{"formula": "single Ir atom on free-standing ML 1T-HfSe2 with a top-bottom Se vacancy pair at the shortest possible separation", "case": "at its final position after adsorption", "xc": "r2SCAN+rVV10", "remark": "this method missed its lab check", "vertical distance from the sheet midplane [Å]": 1.47}